Calculated properties

MgCd2Ga (Cmcm) by PET-OMat-S (machine-learned potential) (remark: doubtful: the cell and its end members may not have kept one structure) => ΔE_mix vs. Cmcm Mg3Ga and Cmcm Cd3Ga -38.55 meV/atom